First-principles data

1. Sr<sub>6</sub>N<sub>2</sub>OF<sub>3</sub> (C2/m, #12): PBEsol (remark: without LO-TO splitting) highest-frequency Γ mode without LO–TO splitting 383 1/cm
2. AuCuSn<sub>3</sub> (P-1, #2): PET-OMat-S (machine-learned potential) (remark: without LO-TO splitting) highest-frequency Γ mode without LO–TO splitting 164 1/cm
3. Pb<sub>2</sub>HgS<sub>2</sub>I<sub>2</sub> (C2/m, #12): PBEsol (remark: without LO-TO splitting) highest-frequency Γ mode without LO–TO splitting 356 1/cm
4. LaZn<sub>2</sub>GaGe (Imm2, #44): PBEsol (remark: without LO-TO splitting) highest-frequency Γ mode without LO–TO splitting 239 1/cm